Calculations on HfCoRhSn (#216) with r2SCAN yield a R(450 nm) of 44 %, a R(550 nm) of 57 %, a R(633 nm) of 50 % and a R(650 nm) of 49 %. With r2SCAN, we obtain for Ca2Pt4Zn3 (Cmce) an unscreened plasma energy of the conduction electrons of 3.48 eV, a minimum unscreened plasma energy over polarizations of 3.17 eV, a lowest plasmon energy of 12.15 eV, a plasmonic quality factor −ε1/ε2 at 633 nm of 0.29, a solar absorptivity of the opaque material of 38 % and a luminous transmittance of a 10 nm thick film of 25 %. Calculations on Cs2HgI4 (P21/m) with r²SCAN+rVV10 yield an electron effective mass along the b axis of 0.34 mₑ, a me* (15° from [101]) of 0.62 mₑ and a me* (6° from [10−1]) of 1.3 mₑ. With r2SCAN, we obtain for Sc2CrCo3 (#194) a R(450 nm) of 55 %, a R(550 nm) of 57 %, a R(633 nm) of 59 % and a R(650 nm) of 59 %. With r2SCAN, we obtain for MnCoRhSi (#216) a volume per atom of 12.2 A^3/atom. Calculations on TiRhGa5 (#123) with r2SCAN yield a reflectance dip wavelength of 450 nm and a reflectance at the local minimum of the reflection spectrum of 48 %. With r2SCAN, we obtain for La2Fe5C4 (#69) a DOS-weighted average of E − EF over occupied C 2p states of -4.67 eV. Calculations on Ba4La2Ti3Nb2O18 (#166) with HSE06 yield a computed minimum direct band gap of 3.83 eV and a computed E_gap with SO coupling of 3.83 eV. With r2SCAN, we obtain for Cu4Au3Ga2 (#12) a ratio of absorption cross-section to particle volume for a small sphere suspended in water at wavelengths of 400 to 700 nm of 22 μm²/μm³ and a ratio of absorption cross-section to particle volume for a small sphere suspended in water at wavelengths of 700 to 1350 nm of 2.6 μm²/μm³. Calculations on Y3MgC3 (#51) with r²SCAN+rVV10 (remark: metallic, and in good metals electrons carry most of the heat) yield a bulk/shear modulus ratio of 1.55, a longitudinal elastic wave velocity (vl) of 5.74 km s⁻¹, a S-wave velocity VS of 3.38 km s⁻¹, a vm of 3.75 km s⁻¹, a ΘD of 418 K and a minimum lattice contribution to the thermal conductivity of 0.98 W m-1 K-1. Calculations on MgAg12Zn6 (R-3) with r2SCAN yield a Drude plasma frequency of 7.50 eV, a root mean square (RMS) electron velocity on the Fermi surface of 11.7 ×10⁵ m/s, a ρλ of 10.6 ×10⁻¹⁶ Ω m², a lowest plasma frequency ωp of 7.18 eV, a maximum plasma energy ħω_p of 8.11 eV and a best-axis ρλ of 9.19 ×10⁻¹⁶ Ω m². Calculations on Ca2PtSi2 (#12) with r2SCAN yield a ratio of absorption cross-section to particle volume for a small sphere suspended in water at wavelengths of 400 to 700 nm of 22 μm²/μm³ and a ratio of absorption cross-section to particle volume for a small sphere suspended in water at wavelengths of 700 to 1350 nm of 7.3 μm²/μm³.